Calculated properties

CaPtBi2 (space group P-6m2) was studied in r²SCAN (remark: doubtful: the cell and its end members may not have kept one structure), where its alloy formation enthalpy from the P63/mmc parent compounds CaBi and PtBi equals 207.0 meV per atom.